BaIn2 (P6/mmm, No. 191) was studied in PBEsol, where its ΔEf equals -0.45 eV/atom.
CaZn3SeTe3 (R3m) (at 4 GPa) was studied in DD-RSH-CAM, where its calculated band gap equals 3.04 eV.
Within CAM-B3LYP, C2SiZr (Cm, No. 8) is found to have a calculated band gap of 3.83 eV.
ordered Hg0.2Zn0.8S0.6Se0.4 (R3m, No. 160) was studied in PET-OMAD-S (machine-learned potential), where its second-order elastic constant C44 equals 22.82 GPa, its Voigt-Reuss-Hill Poisson ratio ν_VRH equals 0.322, its polycrystalline longitudinal elastic wave velocity vl equals 4.267 km/s, its transverse acoustic velocity vT in polycrystalline form equals 2.186 km/s and its Debye temperature ΘD from the average sound velocity equals 262.0 K.
GaHf4Pb (I422, No. 97) was studied in MACE-MPA-0 (machine-learned potential), where its cell volume per atom equals 21.4 Å³ per atom.
AlAuMg (Cmcm, No. 63) was studied in optB88-vdW, where its DOS near EF (about ±0.2 eV) equals 0.280 states/eV per atom.
MoO6TiV2 (R3, No. 146) ((11-20) in-plane biaxial strain of -2.4%) was studied in HSE06 (remark: doubtful), where its maximum local spin moment equals 2.307 Bohr magnetons.
AgCuIn2S4 (I-42m, No. 121) was studied in r2SCAN, where its hole conductivity effective mass (directional harmonic mean) equals 0.228 m_e, its G_VRH equals 20.95 GPa, its E_VRH equals 56.95 GPa, its second-order elastic constant C11 equals 85.05 GPa and its second-order elastic constant C12 equals 62.19 GPa.
Within r2SCAN+D3(BJ)+SOC, Au6In3Nb2Ta (Cmmm, No. 65) is found to have a ΔEf of -0.15 eV/atom.
IrPdO4 (Cmmm) (+1.5% biaxial strain in the (001) plane) was studied in MS2, where its DOS near EF (about ±0.2 eV) equals 0.347 states/eV per atom, its spin polarization near the Fermi level equals -7.14 % and its maximum local spin moment equals 0.596 Bohr magnetons.
AlCoCuTi (F-43m, No. 216) (in the unit cell of TiIrCoAl) was studied in PBEsol, where its magnetization M equals 0.00 μB per atom.
Within r2SCAN, Ga2S2Te (I41md, No. 109) ((110) in-plane biaxial strain of -0.75%) is found to have a cell volume per atom of 25.8 Å³ per atom.
Within PET-MAD-S 1.6 (machine-learned potential), Hg2SSe4TeZn4 (Cm, No. 8) is found to have a bulk modulus B0 of 53 GPa.
Within HSE06, AgCaMgY (F-43m, No. 216) is found to have a bulk modulus B0 of 40 GPa.
ordered BeZn2STe0.5Se1.5 (C2, No. 5) was studied in r2SCAN, where its cell length a equals 5.466 Å, its lattice constant b equals 16.57 Å, its lattice parameter c equals 5.465 Å, its mass density equals 4.752 g/cc, its mean distance to the closest neighbouring atom equals 2.329 Å and its conventional-cell β equals 90.32 degrees.
CaCu4Zn2 (I4/mmm, No. 139) was studied in PET-OMAD-S (machine-learned potential) (remark: without LO-TO splitting), where its highest optical phonon frequency at Γ equals 267 cm-1.
Within r2SCAN, CdPb4S3Se2 (I4mm, No. 107) is found to have a ΔEf of -0.67 eV/atom.
Within DD-RSH-CAM, ZnS (zinc(II) sulfide) (P3m1, No. 156) is found to have a calculated band gap of 4.14 eV. Experimentally, ZnS (phase not stated) has a band gap of 3.7 eV (0 K).
Within r2SCAN, CaC2-type barium dioxide is found to have a min. optical phonon freq. at Γ (imag. as negative) of 169.1 cm-1.
Within HSE06, Ba2SH2 (P-3m1) is found to have a ΔEf of -1.26 eV/atom.
NaInS2 (I-42d) was studied in PBEsol, where its hole conductivity effective mass (directional harmonic mean) equals 0.637 m_e, its G_VRH equals 8.82 GPa, its E_VRH equals 24.00 GPa, its second-order elastic constant C11 equals 58.15 GPa and its second-order elastic constant C12 equals 28.27 GPa.
Within r2SCAN, Ga3AlSb3As (Pm) is found to have a cell length a of 7.384 Å, a lattice constant b of 4.266 Å, a lattice parameter c of 7.388 Å, a mass density of 5.119 g/cc, a mean distance to the closest neighbouring atom of 2.563 Å and a conventional-cell β of 109.5 degrees.
Within r2SCAN, AgBiF4 (P4/mmm, No. 123) is found to have a cell length a of 3.957 Å, a lattice parameter c of 5.816 Å, a mass density of 7.162 g/cc and a mean distance to the closest neighbouring atom of 2.404 Å.
Within r2SCAN, Al3BSbAs3 (Amm2) is found to have an average nearest-neighbor distance for arsenic atoms of 2.236 Å.